Pd4InGaAl4 intermetallic (C2/m), uniaxial [001] strain of -2% / SOGGA / cell volume per atom: 16.3 Å^3/atom
CsRb2Na3Sb2 (cesium rubidium sodium antimonide) (R-3m) / hybrid DFT (HSE06) / cell volume per atom: 43.8 Å^3/atom
HfTaZn intermetallic (Ima2) / MACE-MPA-0 (machine-learned potential) / cell volume per atom: 18.0 Å^3/atom
KNa2BiBr6 (potassium sodium bismuth bromide) (R3), under biaxial strain of -0.8% in the (0001) plane / DFT (LDA) / cell volume per atom: 30.7 Å^3/atom
L12 AuAg3 (Pm-3m) / PET-MAD-S 1.6 (machine-learned potential) / cell volume per atom: 17.6 Å^3/atom
MgSeO4 (I-4) / HSEsol / cell volume per atom: 18.9 Å^3/atom
Al1 Ge1 P1 S1 (P3m1) / DFT (LDA) / cell volume per atom: 21.1 Å^3/atom
As1 B1 Ga1 N1 (P-6m2), at 0.5 GPa / r2SCAN+D3(BJ) / cell volume per atom: 15.8 Å^3/atom